PET-OMAD-S (machine-learned potential) predicts that Ga7NAs6 in I-4m2, no. 119 has a shear modulus (Hill average) of 40.23 GPa, a Young's modulus (Hill average) of 102.0 GPa, an elastic constant C11 of 135.3 GPa, an elastic constant C12 of 31.44 GPa, an elastic constant C13 of 54.52 GPa and an elastic constant C33 of 107.9 GPa.
SevenNet-l3i5 (machine-learned potential) gives Pt4Zn3Al in I4/mmm, no. 139 a volume of 14.6 Å³ per atom.
r²SCAN predicts that B4AsSb3 in R3m has a volume of 17.0 Å³ per atom.
GGA-PBEsol gives CaAuSb in P63mc, no. 186 a bulk modulus of 64 GPa.
r²SCAN gives La3O4Br in P4/mmm, no. 123 a volume of 20.1 Å³ per atom.
HSE03 gives Sr3Ti2ZrO9 in P-3m1, no. 164 ((0001) in-plane biaxial strain of +2.4%) a calculated band gap of 3.21 eV.
PET-MAD-S 1.6 (machine-learned potential) predicts that V7Cr in I4/mmm, no. 139 ((001) in-plane biaxial strain of +1.5%) has an energy relative to the unstrained cell of 4.011 meV/atom and a mean in-plane stress, positive in tension of 3.212 GPa.
r²SCAN predicts that La2YFe2RuSi6 in C2/m, no. 12 has a density of states within about 0.4 eV of the Fermi level of 0.659 states/eV per atom, a highest zone-centre vibration of the computed cell of 415.0 cm⁻¹ and an energy of mixing from La2YFe3Si6 and La2YRu3Si6 in the C2/m structure of -0.732 meV/atom.
HSE predicts that Hf2TaNbGe2 in P-4m2, no. 115 has an elastic constant C33 of 346.8 GPa, an elastic constant C44 of 95.45 GPa and a Poisson's ratio (Hill average) of 0.297.
GGA-PBEsol gives CdAs2PbO6 in R3, no. 146 a lowest optical phonon at the zone centre (negative if imaginary) of 58.47 cm⁻¹, a mean electronic relative permittivity of 4.849 and a long-wavelength refractive index (mean over directions) of 2.202.
revTPSS gives GaBPSb in I212121, no. 24 (remark: doubtful: the gap is so narrow that the bands may be crossed or inverted) a calculated band gap of 0.11 eV.
r²SCAN predicts that MgZnHg2S4 in Cm has a transverse speed of sound in a polycrystal of 1.869 km/s and an elastic Debye temperature of 218.8 K.
HSE gives Ti2SiO in R3m, no. 160 a lowest optical phonon at the zone centre (negative if imaginary) of 153.3 cm⁻¹.
GGA-PBEsol gives La2RhZnC in P4/mmm a density of states within about 0.2 eV of the Fermi level of 0.663 states/eV per atom, a shear modulus (Hill average) of 37.58 GPa, a Young's modulus (Hill average) of 99.50 GPa, an elastic constant C11 of 161.3 GPa, an elastic constant C12 of 37.31 GPa and an elastic constant C13 of 45.32 GPa.
DFT-LDA predicts that Ac2SH4 in R-3m, no. 166 has a formation energy of -1.16 eV per atom.
r²SCAN gives Co2NiGa3 in P4/mmm, no. 123 a density of states within about 0.4 eV of the Fermi level of 0.484 states/eV per atom.